DFT results

cesium lithium indium chloride (Cs2LiInCl6) (#164), uniaxial strain ∥ [1-100]: -0.75% by DD-r2SCANH+SOC -> calculated smallest direct gap 7.156 eV
C6Ge5W (#21), at 12 GPa by GFN1-xTB (tight binding) -> DOS within ~0.4 eV of EF 0.358 states/eV per atom
Hg4Se2Te3Zn (#44) by vdW-DF3-opt2 -> calculated E_gap 0.00 eV
Al3BP2As2 (Pmm2) by DFT (PBEsol) -> incompressibility 90 GPa
La3Al2 intermetallic (#71) by HSE06 hybrid DFT -> calculated E_gap 0.00 eV
Hf2TaN (Cmmm) by MACE-MPA-0 (machine-learned potential) -> volume 16.2 Å^3/atom
Rb2BaMgSb2 (P-4m2) by DFT (PBEsol) (remark: doubtful) -> mean high-frequency relative permittivity 7.792, long-wavelength refractive index n∞ averaged over polarisation directions 2.792
BaSSeSr (#160) by r2SCAN meta-GGA -> volume 32.0 Å^3/atom